Computed values

At the r2SCAN+rVV10 level, Sr₂RuGa (space group R3m) shows a density of states within about 0.2 eV of the Fermi level of 0.781 states/eV per atom and a mean Fermi velocity of 3.911 10⁵ m/s. According to r2SCAN+rVV10, Y₂NiAg (space group Amm2) (+4.5% shear strain between [001] and [100]) has a density of states within about 0.2 eV of the Fermi level of 0.628 states/eV per atom, a mean Fermi velocity of 4.138 10⁵ m/s, an energy relative to the unstrained cell of 3.689 meV/atom and a shear stress of 1.199 GPa. At the HSE12s level, V₂CSe₂ (space group R3̄m) (on the lattice of Nb2CSe2) shows a density of states within about 0.2 eV of the Fermi level of 0.364 states/eV per atom. According to WC, Nb2Pt (space group I4/mcm) (+1.6% biaxial strain in the (001) plane) has a density of states within about 0.2 eV of the Fermi level of 0.964 states/eV per atom. At the r2SCAN level, Cu2Ga2S5 (space group P-3m1) shows a density of states within about 0.2 eV of the Fermi level of 0.464 states/eV per atom. According to SG4, NiCu₂ (space group P3̄m1) has a density of states within about 0.2 eV of the Fermi level of 0.599 states/eV per atom, a mean Fermi velocity of 4.685 10⁵ m/s, a Drude plasma energy (mean over directions) of 5.981 eV, a Drude plasma energy (in the basal plane) of 6.134 eV, a Drude plasma energy (along c) of 5.662 eV and a resistivity times mean free path, ρλ (mean over directions) of 7.181 10⁻¹⁶ Ω m². According to LDA, Zr₂W (space group C2/m) has a density of states within about 0.2 eV of the Fermi level of 1.256 states/eV per atom. At the HSE06 level, CaWO₃ (space group R3̄c) shows a density of states within about 0.2 eV of the Fermi level of 0.364 states/eV per atom. At the r2SCAN level, VPd3 (space group Pm-3m) (+1.5% uniaxial strain along [111]) (remark: not the ground state) shows a density of states within about 0.2 eV of the Fermi level of 0.876 states/eV per atom, a mean Fermi velocity of 2.926 10⁵ m/s, a spin polarisation near the Fermi level of 59.17 %, a largest spin moment on one atom of 1.726 μB, an energy relative to the unstrained cell of 2.983 meV/atom and a uniaxial stress, positive in tension of 4.119 GPa. According to LDA (VWN), Sc₃IrRh₂Ga₃ (space group P6̄2m) (remark: doubtful) has a density of states within about 0.2 eV of the Fermi level of 0.653 states/eV per atom. According to LAK, Ti₆CO₂ (space group P3̄1m) has a density of states within about 0.2 eV of the Fermi level of 0.720 states/eV per atom. At the r2SCAN level, Ta₂V₃CN₄ (space group P3m1) shows a density of states within about 0.2 eV of the Fermi level of 0.390 states/eV per atom.